We ran DFT (PBE) on Ni₃Pd [Pmmn, no. 59] (ferromagnetic order) and found that its density of states within about 0.2 eV of the Fermi energy is 2.027 states/eV per atom, its spin polarisation near the Fermi level is -83.04 % and its maximum local spin moment is 0.789 μB.